DFT results

At the DFT (r2SCAN) level, double perovskite LiSm2OsO6 shows a mean spins with what they induce (Os) of 3 μB.